Relaxed structures from a DFT study of the aqueous cleavage of the Al-Sb bond of Al(OH)2(H2O)-SbH2 (a cluster model of AlSb) by HCl; 3 further explicit waters, its parts already together

They can include metastable forms and fragments. Learned potentials proposed many of the starting structures.

An intermediate (1 Al, 1 Cl, 13 H, 6 O and 1 Sb atoms, singlet), relaxed in B3LYP-D4 in a continuum of water:
22
pbc="F F F"
O -0.984 -1.171 -1.433
Al -0.774 0.332 -0.476
O 1.127 -0.085 -0.245
O -0.354 1.938 0.531
Sb 1.535 1.079 3.314
Cl -2.956 1.074 -0.673
O -0.221 1.354 -2.091
O 1.253 -2.542 -1.269
O -1.151 -0.55 1.253
H -1.877 -1.378 -1.736
H 1.512 0.025 0.652
H -1.124 2.476 0.783
H 0.207 1.822 1.377
H 2.509 0.058 2.301
H 0.466 -0.259 3.604
H -0.158 2.322 -2.032
H 1.379 -0.997 -0.568
H -0.705 1.156 -2.91
H -1.161 -1.522 1.212
H 0.331 -2.221 -1.478
H 1.709 -2.599 -2.123
H -0.564 -0.31 2.008

The products' complex (1 Al, 1 Cl, 13 H, 6 O and 1 Sb atoms, singlet), relaxed in B3LYP-D4 in a continuum of water:
22
pbc="F F F"
O -0.512 -0.438 -1.544
Al -0.333 -1.395 -0.093
O -1.813 -1.489 0.819
O 0.77 -0.531 1.098
Sb 3.387 -0.459 -1.558
Cl 0.597 -3.315 -0.482
O -2.429 0.402 2.654
O -0.206 1.673 1.743
O -0.773 2.196 -0.868
H 0.212 -0.462 -2.187
H -2.582 -1.915 0.415
H -1.679 2.479 -1.061
H 1.7 -0.42 0.826
H 4.142 -1.906 -2.09
H 4.554 0.512 -2.364
H -3.279 0.803 2.416
H -2.281 -0.316 1.982
H 2.348 -0.439 -2.927
H -1.058 1.355 2.142
H -0.456 1.99 0.835
H -0.724 1.251 -1.17
H 0.414 0.423 1.415

The reactants' complex (1 Al, 1 Cl, 13 H, 6 O and 1 Sb atoms, singlet), relaxed in B3LYP-D4 in a continuum of water:
22
pbc="F F F"
O -0.803 1.158 -0.581
Al 0.521 0.404 0.671
O -0.969 -0.648 1.427
O 0.252 1.591 1.989
Sb 2.662 1.684 -0.597
Cl -1.633 -3.063 -0.341
O 1.725 -0.7 1.856
O -2.508 -0.433 -1.804
O 0.764 -1.166 -0.539
H -0.411 1.744 -1.249
H -1.314 -1.45 0.952
H 0.791 2.389 1.926
H -2.353 -1.321 -1.404
H 1.701 2.961 -1.255
H 2.55 0.812 -2.085
H 2.45 -1.184 1.427
H -1.742 -0.131 1.709
H 2.123 -0.196 2.585
H -3.426 -0.212 -1.578
H 0.053 -1.861 -0.605
H -1.459 0.557 -1.057
H 1.027 -0.933 -1.446
